Simulation summary

crystal; symmetry; functional; average volume per atom [Å³ per atom]
Cu2AuLa3; P4/mmm; HSE06; 26